InBi (space group P4/nmm), (100) surface, 12.4 Å film by AM05 (remark: doubtful: it includes the strain energy of another functional's geometry) → E_surf 0.4 J m⁻²